mBJ run on ordered Ba₀.₅Sr₀.₅ZrAs₂O₈ in C2/m, monoclinic, +2.4% [010]/[001] shear strain finished: calculated direct band gap = 4.904 eV